Simulation summary

RuB2 (Pmmn), Ti substituting for Ru, 1 in 8
functional: DFT-r2SCAN
length of lattice vector a: 2.886 angstrom
unit-cell edge length b: 4.609 angstrom
cell parameter along the c axis: 4.057 angstrom
⟨dNN⟩ (dopant site, 8-fold coordination): 2.227 angstrom
relative change in mean atomic volume: 0.197 %

Al10Ge2O19 (Cmc21), P substituting for O (site 15 of 15), 1 in 38
functional: DFT-HSE06
length of lattice vector a: 5.866 angstrom
unit-cell edge length b: 30.95 angstrom
cell parameter along the c axis: 7.817 angstrom
⟨dNN⟩ (dopant site, 3-fold coordination): 2.358 angstrom
relative change in mean atomic volume: 2.359 %

Sr2PtNi3Ge4 (C222), Zn_Ni (4-fold site), 1 in 9
functional: DFT-r2SCAN
length of lattice vector a: 5.966 angstrom
unit-cell edge length b: 6.002 angstrom
cell parameter along the c axis: 10.01 angstrom
⟨dNN⟩ (dopant site, 4-fold coordination): 2.606 angstrom
relative change in mean atomic volume: 1.039 %

ZnAl2SeTe3 (P1)
functional: DFT-r2SCAN
length of lattice vector a: 5.936 angstrom
unit-cell edge length b: 5.945 angstrom
cell parameter along the c axis: 7.143 angstrom